Crystal	Space group	System	Functional	Remark	Result
Cs2RbNbOF5	I4mm	In substituting for Nb, 1 in 4	DFT-r2SCAN	-	a 6.681 angstrom; unit cell dimension c 9.412 angstrom; average distance from the dopant atom to the nearest neighboring atom 2.001 angstrom; relative change in volume per atom 0.795 %
C7Hf4NZr4	Cm	neutral C vacancy (V_C) (site 3 of 7), 48-atom cell, from the pure elements	PET-OMat-S (machine-learned potential)	-	ΔEf 1.70 eV
As2Ga7InSb6	P1	neutral Ga vacancy (V_Ga) (site 6 of 7), 32-atom cell	MS-PBEl	-	calculated HOMO-LUMO gap 0.000 eV
L12 Fe3Ga	Pm-3m	Li on the Fe site (Li_Fe), 1 in 24	DFT-PBEsol	-	substitution energy E_sub 0.42 eV
Pt3Sn2	Cmcm	-	MS-PBEl	-	N(E) within ~0.4 eV of EF 0.392 states/eV per atom
In9Rh2	P21/c	-	DFT-HSE06	-	N(E) within ~0.4 eV of EF 0.253 states/eV per atom
CSi10Sn	Pm	neutral Si vacancy (V_Si) (site 1 of 10), 48-atom cell	DFT-PBEsol	doubtful	net spin magnetic moment per cell 0.186 Bohr magnetons; largest local magnetic moment (spin contribution) 0.017 Bohr magnetons
Ag2Al9Ca3	C2/m	neutral Ca interstitial (Ca_i), 28-atom cell	DFT-r2SCAN	-	N(E) within ~0.4 eV of EF 0.326 states/eV per atom